Calculated properties

With rev-vdW-DF2, we obtain for S$_2$Se$_2$SnW (space group P$\bar{6}$m2) a N(E) within ~0.2 eV of E$_F$ of 0.338 states/eV per atom.